amorphous In-Zn oxide (In:Zn = 1:2), Zn atom (neighbours O at 1.96, 2.00, 2.02 and 2.06 Å; H at 1.80 Å; nearest metal In at 3.01 Å; 1.8 Å from the defect) at interstitial H (charge 0; as H on metal; nearest metals Zn at 1.7 Å, Zn at 1.8 Å, Zn at 2.9 Å, In at 3.1 Å and Zn at 3.2 Å) by LAK on r²SCAN geometries (remark: a learned potential made the glass; the isotropic part lacks core polarization; this form is never the stable one in HSE06) -> ⁶⁷Zn isotropic hf coupling -32.7 MHz, zinc-67 principal hyperfine parameter A of smallest magnitude -25.5 MHz, zinc-67 principal hyperfine parameter A of intermediate magnitude -26.9 MHz, largest-magnitude ⁶⁷Zn A-tensor principal component -45.7 MHz
amorphous InZnO_x (In/Zn = 2/1), Zn atom (neighbours O at 1.92, 1.97 and 2.07 Å; nearest metal Zn at 2.70 Å; 1.84 Å from the defect) at an O vacancy (charge +1; the missing O was bonded to 1 In and 2 Zn; nearest metals Zn at 1.8 Å, In at 2.1 Å, Zn at 2.5 Å, In at 3.5 Å and In at 3.5 Å) by HSE06 on r²SCAN geometries (remark: not checked against measurements; a learned potential made the glass; the isotropic part lacks core polarization; this form is never the stable one in HSE06) -> ⁶⁷Zn isotropic hf coupling 177 MHz, zinc-67 principal hyperfine parameter A of smallest magnitude 166 MHz, zinc-67 principal hyperfine parameter A of intermediate magnitude 169 MHz, largest-magnitude ⁶⁷Zn A-tensor principal component 197 MHz
InGaZnO4 (amorphous), Zn atom (neighbours O at 1.89, 1.89 and 1.98 Å; H at 1.70 Å; nearest metal Ga at 3.12 Å; 1.7 Å from the defect) at interstitial H (charge 0; as H on metal; nearest metals Zn at 1.7 Å, Zn at 1.7 Å, Ga at 3.1 Å, Ga at 3.2 Å and Zn at 3.4 Å) by r2SCAN meta-GGA (remark: a learned potential made the glass; the structure isn't a minimum in HSE06; the isotropic part lacks core polarization; this form is never the stable one in HSE06) -> ⁶⁷Zn isotropic hf coupling -34.3 MHz, zinc-67 principal hyperfine parameter A of smallest magnitude -17.2 MHz, zinc-67 principal hyperfine parameter A of intermediate magnitude -39.7 MHz, largest-magnitude ⁶⁷Zn A-tensor principal component -46.0 MHz
amorphous Ga-Zn oxide (Ga:Zn = 5:1), Zn atom (neighbours O at 1.92, 1.97, 2.03, 2.10 and 2.37 Å; nearest metal Zn at 3.00 Å; 4.25 Å from the defect) at an O vacancy holding two H (charge +1; as unbonded H and H on metal; the missing O was bonded to 3 Ga; nearest metals Ga at 1.7 Å, Ga at 2.1 Å, Ga at 2.5 Å, Ga at 3.0 Å and Ga at 3.4 Å) by r2SCAN meta-GGA (remark: a learned potential made the glass; the isotropic part lacks core polarization; this form is never the stable one in HSE06) -> ⁶⁷Zn isotropic hf coupling 5.9 MHz, zinc-67 principal hyperfine parameter A of smallest magnitude 5.2 MHz, zinc-67 principal hyperfine parameter A of intermediate magnitude 5.5 MHz, largest-magnitude ⁶⁷Zn A-tensor principal component 6.9 MHz